Calculated properties

Ca3GaSb3 (Pnma) was studied in r2SCAN+rVV10, where its mean Bader basin volume (Ca) equals 15.2 Å³, its mean Bader basin volume (Ga) equals 20.1 Å³ and its mean Bader basin volume (Sb) equals 46.1 Å³. Within r2SCAN, Sc4NTe3 (Cmmm) is found to have a mean Bader basin volume (Sc) of 11.9 Å³, a mean Bader basin volume (N) of 18.3 Å³ and a mean Bader basin volume (Te) of 36.2 Å³. Within r2SCAN, Y3Ni2Cu9 (Immm) is found to have a mean Bader basin volume (Y) of 14.8 Å³, a mean Bader basin volume (Ni) of 14.4 Å³ and a mean Bader basin volume (Cu) of 15.4 Å³. Within r2SCAN+U, YMnAlO5 (Pbam) is found to have a mean Bader basin volume (Y) of 11.9 Å³, a mean Bader basin volume (Mn) of 6.5 Å³, a mean Bader basin volume (Al) of 3.5 Å³ and a mean Bader basin volume (O) of 12.5 Å³. C10H10O2S2 (C2/c) was studied in r2SCAN+rVV10, where its mean Bader basin volume (C) equals 10.4 Å³, its mean Bader basin volume (H) equals 6.1 Å³, its mean Bader basin volume (O) equals 13.7 Å³ and its mean Bader basin volume (S) equals 25.0 Å³. TiOI (Pmmn) was studied in r2SCAN+U+rVV10, where its mean Bader basin volume (Ti) equals 9.6 Å³, its mean Bader basin volume (O) equals 13.6 Å³ and its mean Bader basin volume (I) equals 41.7 Å³. CrFe3 (Cmmm) was studied in r2SCAN, where its mean Bader basin volume (Cr) equals 11.2 Å³ and its mean Bader basin volume (Fe) equals 11.6 Å³. Within r2SCAN, CaRhAs2 (Pnma) is found to have a mean Bader basin volume (Ca) of 13.6 Å³, a mean Bader basin volume (Rh) of 17.8 Å³ and a mean Bader basin volume (As) of 24.8 Å³. CaCu5 (R32) was studied in r2SCAN, where its mean Bader basin volume (Ca) equals 11.4 Å³ and its mean Bader basin volume (Cu) equals 14.7 Å³. YCuP2 (Fmm2) was studied in r2SCAN, where its mean Bader basin volume (Y) equals 14.3 Å³, its mean Bader basin volume (Cu) equals 11.8 Å³ and its mean Bader basin volume (P) equals 21.0 Å³. Within r2SCAN, LaNi4Al8 (I4/mmm) is found to have a mean Bader basin volume (La) of 20.2 Å³, a mean Bader basin volume (Ni) of 19.1 Å³ and a mean Bader basin volume (Al) of 11.8 Å³. Ba2InSn2 (C2/m) was studied in r2SCAN, where its mean Bader basin volume (Ba) equals 31.6 Å³, its mean Bader basin volume (In) equals 31.2 Å³ and its mean Bader basin volume (Sn) equals 42.8 Å³.